Compound	Space group	Case	Theory	Elastic constant C44 [GPa]	Poisson's ratio (Hill average)	Longitudinal speed of sound in a polycrystal [km/s]	Transverse speed of sound in a polycrystal [km/s]	Elastic Debye temperature [K]
CrWNi6	P4/mmm	1 + 1 superlattice	PET-OMat-S (machine-learned potential)	135.4	0.316	5.559	2.885	425.1